crystal & symmetry & case & theory & result \\
\hline
Sb2Se2Te & R-3m & As substituting for Te, 1 in 7 & PBE+D3(BJ) & cell length a 4.080 Å; cell length c 28.50 Å; avg. dopant–NN distance (6 neighbors) 2.939 Å; volume change per atom -1.739 % \\
Bi2FeAlO6 & R3 & - & GGA-PBE & cell length a 5.549 Å; cell length c 13.87 Å; mass per unit volume 8.036 g cm⁻³; mean NN distance 2.009 Å; average distance between Bi and its 6 nearest neighbours 2.407 Å \\
MnFe2Pt2Ni7 & Pmm2 & point defect Cu_Fe (next to 12 Ni), 25% Cu & GGA-PBE & cell length a 3.645 Å; cell parameter along the b axis 3.681 Å; cell length c 10.84 Å; avg. dopant–NN distance (12 neighbors) 2.536 Å; volume change per atom -0.141 % \\
InCu3O2 & R-3m & - & GGA-PBEsol & cell length a 5.704 Å; cell length c 9.813 Å; mass per unit volume 6.080 g cm⁻³; mean NN distance 1.947 Å; shortest interatomic distance 1.851 Å \\
SrPbHf2O6 & I-42m & - & GGA-PBEsol & cell length a 5.723 Å; cell length c 8.269 Å; mass per unit volume 9.168 g cm⁻³; mean NN distance 2.177 Å; shortest interatomic distance 2.067 Å \\
GeSi3 & P-6m2 & - & r²SCAN & cell length a 3.867 Å; cell length c 12.79 Å \\
La2ZnTiO6 (lanthanum zinc titanate) & R-3 & point defect Hf_La, 1 in 6 & GGA-PBEsol & cell length a 5.577 Å; cell length c 13.50 Å; avg. dopant–NN distance (3 neighbors) 2.065 Å; volume change per atom 0.181 % \\
Cs2AuCuO2 & C2/m & - & GGA-PBEsol & cell length a 10.61 Å; cell parameter along the b axis 5.820 Å; cell length c 5.345 Å \\